Calculated properties

Compound	System	Method	Remark	Gibbs energy change under standard-state conditions at 25 °C [kJ mol⁻¹]
aqueous conversion of [Ce(C6H4O2)(H2O)6]⁺ (dodecahedral, doublet, ligand bound by 2 phenolic O) to [Ce(C6H4O2)(H2O)5]⁺ (pentagonal bipyramidal, doublet, ligand bound by 2 phenolic O)	balanced by liquid water; ligand, in any protonation state: catecholate	ωB97M-V/SMD//B3LYP-D4 with 12 explicit outer waters and a learned potential's vibrations	not checked against measurements; unsure by about 10 kJ/mol	27.0